Computed values

Ba2YCo2F11 [P32, no. 145] was studied in r2SCAN+U, where its cell volume per atom equals 14.5 Å^3/atom.